Calculated properties

* ordered Sn0.5Si0.5O2 in P2_1, Bi on the Sn site (Bi_Sn), 1 of 4 replaced: DFT-r2SCAN calculated widest gap near the Fermi level 2.041 eV, calculated gap between filled and empty levels 0.531 eV
* ZrGeSi4N8 in C2/m, neutral Zr-on-Ge antisite, 56-atom cell: HSE06@PBE calculated widest gap near the Fermi level 2.639 eV, calculated gap between filled and empty levels 2.639 eV